Within HSE06, cubic Sr6GeO8 in Fm-3m is found to have an electronic permittivity of 3.22, a refractive index of 1.79, a birefringence of 0.000, a reflectance below the gap of 0.081 and an electronic polarisability of 25.5 Å³ per formula unit.
Within r2SCAN, rhombohedral ordered Mg2Ge0.5Si0.5 in R-3m (at T = 300 K) is found to have a cubic forces at classical thermal displacements percent of harmonic of 20, a four phonon percent of heat carrying phonons scattering of 6 and a tunnelling percent of conductivity of 3.